* Hg₃In₂Se₆ (C2, #5): optB86b-vdW volume 29.3 Å^3/atom
* Na₂PdCuH₆ (Fm3̄m, #225): PBEsol volume 8.8 Å^3/atom
* CdTaS₂ (P6₃/mmc, #194): r2SCAN+rVV10 transparency bandwidth above the lowest plasmon energy 0.08 eV, hyperbolic bandwidth 0.23 eV, chroma C* 11, CIELAB L* 59, a* -4, CIELAB b* -10
* AlTaO₄ (P3₁21, #152): r2SCAN+rVV10 calculated direct band gap 5.64 eV
* Cs₂AlH₅ (P4/mmm, #123): r²SCAN calculated electronic band gap 2.62 eV
* Cs₂U₂O₇ (C2/m, #12), gap: HSE06, wavelength: 589, thickness: 500: PBEsol with independent particles and HSE06's gap, where absorption reaches 1 per μm photon energy at α = 1 × 10⁴ cm⁻¹ 3.94 eV
* Na₂SiTe₃ (P1̄, #2): G0W0 with spin-orbit coupling calculated electronic band gap 2.12 eV
* Ni₂SnAs (P6̄m2, #187): r²SCAN heat of formation -0.24 eV per atom
* Ce3Ni2Al3B (P-62m): r²SCAN magnetic moment per atom 0.26 μB per atom
* Zr₃Tl₄ (P4/mbm, #127): r2SCAN, from the Fermi surface mean plasma frequency 2.33 eV
* BaLaTi₂S₆ (P6̄m2, #187): r2SCAN+rVV10 heat of formation -1.97 eV per atom
* CsBrO₃ (R3m, #160): HSE06 calculated electronic band gap 5.93 eV